Task: estimate the ωB97X-D3(BJ) result for gaseous Ga(acac)3 (name: tris(acetylacetonato)gallium).
Answer: q$_{Hirshfeld}$(Ga) 0.53 e and Hirshfeld charge on each acetylacetonato ligand -0.18 e